When a two-dimensional structure of Ga2 S1 Se1 in R3m (1 monolayer) is calculated with LDA (remark: doubtful), the electron affinity is 4.20 eV.
When the Ge-I (001) surface (12.8 Å thick hydrogen-passivated film) is calculated with PBE, the electron affinity is 4.00 eV.